Computed values

a polar Pca2_1 Hf0.5Zr0.5O2(001) slab between the (110) faces of two tungsten electrodes shorted together (8 cation planes thick, ordered alloy, bcc W strained to fit the film, single domain, polarization counted from cubic fluorite, with Sn in place of all the outermost cations at its top interface, polarized away from the top interface) was studied in r²SCAN+rVV10 (remark: not checked against measurements), where its mean out-of-plane polar shift between the cation and anion sublattices in the bulk equals 0.29 Å.